DFT results

When the (11-20) surface of HgBiAs in R3m (8.0 Å film) is calculated with DFT-PBEsol, the average nearest-neighbor distance is 2.774 Å, the film thickness measured between the outermost atomic centers is 7.128 Å and the minimum interatomic distance is 2.581 Å.